Calculated properties

Compound; Space group; System; Theory; Remark; Result
monoclinic ZrO2; P21/c; Ta on Zr's site, charge 0, spin 1/2, about C1 symmetry, nucleus: O with 1 Ta at 2.15 Å and 3 Zr at 2.18 to 2.29 Å, 2.15 Å from the atom with the most spin; r2SCAN on HSE06 geometries; in a test radical the isotropic part was over 25% off the all-electron value; "isotropic ¹⁷O hyperfine coupling a -1.99 MHz; axial ¹⁷O hyperfine coupling b (A∥ = a + 2b) -3.85 MHz"
monoclinic HfO2; P21/c; Lu on Hf's site next to Ta on Hf's site, charge +1, spin 1/2, about C1 symmetry, nucleus: O with 3 Hf at 2.06 to 2.16 Å, 2.65 Å from the atom with the most spin; r2SCAN on HSE06 geometries; in a test radical the isotropic part was over 25% off the all-electron value; "isotropic ¹⁷O hyperfine coupling a -15.4 MHz; axial ¹⁷O hyperfine coupling b (A∥ = a + 2b) -14.8 MHz"
α-Al2O3; R-3c; Bi on Al's site, charge +1, spin 1/2, about C3 symmetry, nucleus: O with 3 Al at 1.84 to 1.98 Å and 1 Bi at 2.08 Å, 2.08 Å from the atom with the most spin, mean of 3 alike; DFT-HSE06; -; "isotropic ¹⁷O hyperfine coupling a -72.1 MHz; axial ¹⁷O hyperfine coupling b (A∥ = a + 2b) -32.0 MHz; net spin on the atom (in its Voronoi cell) 0.174 electrons; net s spin on the atom (in its PAW sphere) 0.009 electrons; net p spin on the atom (in its PAW sphere) 0.156 electrons"